First-principles data

With HSE, we obtain for the vacancy–H complex (V_Al–H_i) in theta-alumina (charge +1, spin 3/2, on the Al site with 4 O at a mean 1.77 Å, about Cs symmetry, nucleus: Al with 6 O at 1.84 to 1.96 Å, part of the defect, 3.49 Å from the atom with the most spin) (remark: the isotropic part lacks core polarization) an isotropic component of the aluminum-27 hyperfine interaction of -20.3 MHz and a ²⁷Al dipolar hyperfine coupling b (A∥ = a_iso + 2b) of 0.41 MHz.
With DD-PBE0 on HSE06 geometries, we obtain for Ti on Al's site next to Zr on Al's site in wurtzite AlN (P63mc) (charge +1, spin 1/2, about Cs symmetry, nucleus: Al with 4 N at 1.87 to 1.90 Å, 3.16 Å from the atom with the most spin, mean of 2 alike) (remark: the isotropic part lacks core polarization) an isotropic component of the aluminum-27 hyperfine interaction of 9.70 MHz and a ²⁷Al dipolar hyperfine coupling b (A∥ = a_iso + 2b) of 0.87 MHz.